Simulation summary

nickel platinum sulfide (Ni2PtS6) (space group C2/m) / r²SCAN+rVV10 / theoretical least direct gap: 0.40 eV / theoretical band gap with spin-orbit coupling: 0.14 eV
AmB2O4Cl (space group P-1) / r2SCAN meta-GGA / theoretical least direct gap: 0.66 eV / theoretical band gap with spin-orbit coupling: 0.50 eV